Simulation summary

tetragonal CdBeO2 (I-42d); r²SCAN (remark: signs depend on the cell's orientation); e14 0.63 C m⁻²; e36 1.39 C m⁻²
monoclinic SrCaYRuO6 (Pc), absolute temperature 600 K; r²SCAN; median heat-carrier MFP 14 nm; v_median of heat-carrying phonons 3.5 km/s; median τ of heat-carrying phonons 2.9 ps
rhombohedral In3AlO6 (R-3); r²SCAN; ε_s 11
hexagonal Gd3CdAlS7 (P63), absolute temperature 600 K; r²SCAN; median heat-carrier MFP 16 nm; v_median of heat-carrying phonons 2.1 km/s; median τ of heat-carrying phonons 6.3 ps